DFT results

At the LDA (VWN) level, NaBiS2 (sodium bismuth sulfide) (I41/amd) (remark: doubtful: it includes the strain energy of another functional's geometry) shows a relative energy E_rel (reference: R-3m structure) of 16.26 meV/atom.